First-principles data

formula; system; method; result
gas-phase formation of RhClI2 and HCl from RhCl2I and HI by protonolysis; -; ωB97X-D3(BJ); "internuclear separation of the reacting Rh–Cl bond in the first reactant 2.18 Å; MBO of the reacting Rh–Cl bond in reactant 1 1.05; Hirshfeld stockholder charge of the first reactant's rhodium atom 0.39 e; H–I interatomic distance for the bond undergoing reaction in the second reactant 1.61 Å; H-I Mayer BO (reacting bond, reactant 2) 0.99"
transition state for the insertion reaction RhCl3 + SiHCl → Rh(SiHCl2)Cl2 in the gas phase; elementary reaction 2 of 2 in the spin-singlet route; ωB97X-D3(BJ); "Rh–Cl distance (bond broken in the reaction) 2.95 Å; MBO of the Rh–Cl bond that breaks in the reaction 0.19; r(Rh–Si) for the bond made in the reaction 2.20 Å; Mayer bond order of the new Rh–Si bond made by the reaction 1.08; r(Si–Cl) for the bond made in the reaction 2.07 Å; Mayer bond order of the new Si–Cl bond made by the reaction 1.07"